We ran MACE-MPA-0 (machine-learned potential) on rhombohedral InScTe<sub>2</sub> (space group No. 166) and found that its bulk modulus B<sub>0</sub> is 28 GPa.
When trigonal Al<sub>2</sub>Rh<sub>2</sub>Si (space group No. 164) (with the lattice vectors of Co<sub>2</sub>Al<sub>2</sub>Si) is calculated with hybrid DFT (HSE06), the bulk modulus B<sub>0</sub> is 354 GPa.
When BeMg2SSe2 (space group Imm2) is calculated with DFT (r2SCAN), the bulk modulus B<sub>0</sub> is 62 GPa.
We ran DFT (r2SCAN) on orthorhombic Zn<sub>3</sub>MgS<sub>2</sub>Se<sub>2</sub> (space group No. 25) and found that its bulk modulus B<sub>0</sub> is 67 GPa.
We ran SevenNet-l3i5 (machine-learned potential) on tetragonal Ga<sub>2</sub>Ir<sub>3</sub>Ti (space group No. 123) (5 GPa) and found that its bulk modulus B<sub>0</sub> is 246 GPa.
When trigonal VTa<sub>2</sub>SiC<sub>4</sub> (space group No. 156) is calculated with DFT (PBEsol), the bulk modulus B<sub>0</sub> is 216 GPa.
When Cs3RhH6 (space group Fm-3m) is calculated with PET-MAD-S 1.6 (machine-learned potential), the bulk modulus B<sub>0</sub> is 24 GPa.
When monoclinic Sn<sub>2</sub>MgBr<sub>6</sub> (space group No. 12) is calculated with DFT-LDA, the bulk modulus B<sub>0</sub> is 30 GPa.
We ran DFT-LDA on tetragonal Al<sub>6</sub>MnBa (space group No. 123) and found that its bulk modulus B<sub>0</sub> is 70 GPa.
We ran PET-MAD-S 1.6 (machine-learned potential) on orthorhombic AlTi<sub>5</sub>ZrAs<sub>2</sub> (space group No. 38) and found that its bulk modulus B<sub>0</sub> is 130 GPa.
We ran DFT (PBEsol) on tetragonal GaCo<sub>2</sub>Ir<sub>2</sub>Mn<sub>2</sub>Si (space group No. 115) and found that its bulk modulus B<sub>0</sub> is 243 GPa.
We ran EAM (force field) on tetragonal Co<sub>4</sub>PdPt<sub>3</sub> (space group No. 99) and found that its bulk modulus B<sub>0</sub> is 223 GPa.